Computed values

1. otherwise hydrogen-covered silicon (001)-(2×1) surface, reaction SiH2Cl2(g) → SiH2Cl* + Cl* (dissociative adsorption) at the two atoms of one dimer (bare Si and bare Si), 2.36 nm² surface cell: HSE06-D3(BJ)//r2SCAN+rVV10 (remark: r2SCAN+rVV10 missed its lab check on barriers) activation energy with respect to the adsorbed reactant 0.01 eV, saddle-point energy relative to the separated reactants -0.52 eV, reverse barrier 2.07 eV, ΔE‡_overall, largest rise from any state to a subsequent one 0.01 eV
2. hydroxylated (101) surface of α-cristobalite SiO2, 4.9 OH nm⁻², all single silanols, reaction O-AlCl2* + NH3 → O-AlCl(NH2)* + HCl (co-reactant's ligand exchange; following O-H* + AlCl3 → O-AlCl2* + HCl; the grafted Al is bonded to one O and one OH of the surface), 1.63 nm² surface cell: ωB97M-V//r2SCAN+rVV10 (remark: r2SCAN+rVV10 missed its lab check on barriers; a higher saddle may lie on the way; no saddle was found) activation energy with respect to the adsorbed reactant 1.69 eV